Calculated properties

niobium carbide (space group Fm-3m), interstitial antimony (Sbᵢ) diffusion by DFT-r2SCAN => Bader charge on Sb in the most stable configuration -0.69 e, magnetic moment of Sb in the lowest-energy state 0 μB, ground-state relaxation volume 30.9 Å^3, shortest Sb-Nb distance in the lowest-energy state 2.53 Å, shortest Sb-C distance in the lowest-energy state 3.05 Å
divanadium nitride (space group P-31m), vacancy-mediated antimony diffusion, on V's site, paired with a vacancy of V by DFT-r2SCAN => Bader charge on Sb in the most stable configuration -0.70 e, magnetic moment of Sb in the lowest-energy state 0 μB, ground-state relaxation volume 7.2 Å^3, shortest Sb-V distance in the lowest-energy state 2.48 Å, shortest Sb-N distance in the lowest-energy state 2.90 Å